Computed values

the gas-phase ion-pair formation e⁻ + ZrCl(NH2) → Zr(NH2)⁺ + Cl⁻ + e⁻ by PBE0-D3(BJ)//ωB97X-D3(BJ) (remark: not checked against measurements; a ground state's spin is unsure) -> thermochemical threshold energy at 0 K 7.71 eV
the gas-phase ion-pair formation e⁻ + ZrCl(OH)2 → Zr(OH)2⁺ + Cl⁻ + e⁻ by r²SCAN-D4//ωB97X-D3(BJ) (remark: not checked against measurements) -> thermochemical threshold energy at 0 K 8.00 eV